- TiMo7 [C2/m]: DFT (PBE) DOS within ~0.2 eV of EF 0.494 states/eV per atom
- SnGe [P63/mmc]: DFT (PBE) DOS within ~0.2 eV of EF 0.520 states/eV per atom, total-energy difference E − E_R-3m 93.37 meV/atom
- rock-salt SnSb [Fm-3m], +0.5% uniaxial strain along [001]: WC DOS within ~0.2 eV of EF 0.470 states/eV per atom, ⟨vF⟩ 13.21 10⁵ m/s
- Pd2Ni2SiGe3 [Pm]: r2SCAN meta-GGA DOS within ~0.2 eV of EF 0.308 states/eV per atom
- NbWTe4 (niobium tungsten telluride), ultrathin sheet: DFT (PBE) DOS within ~0.2 eV of EF 0.662 states/eV per atom
- ZrTa2WC4 (zirconium tantalum tungsten carbide) [Cmmm], biaxial ε∥ = +2%, (010) plane: PW91 DOS within ~0.2 eV of EF 0.326 states/eV per atom
- Ti3Fe5 intermetallic [Im-3m], biaxial ε∥ = -3%, (001) plane: r2SCAN meta-GGA (remark: doubtful) DOS within ~0.2 eV of EF 0.513 states/eV per atom, spin polarization near the Fermi level -15.15 %, largest local spin magnetic moment μ_spin 2.642 Bohr magnetons
- TaW3Mo2 intermetallic [Amm2], sheared by +6.75% between the [100] and [001] axes: AM05 DOS within ~0.2 eV of EF 0.448 states/eV per atom